First-principles data

With r2SCAN meta-GGA, we obtain for MgPb4Se2S3 (Imm2) (remark: doubtful: the cell and its end members may not have kept one structure) an excess enthalpy over a mechanical mixture of Immm MgPb4S5 and Immm MgPb4Se5 of 6.406 meV atom⁻¹.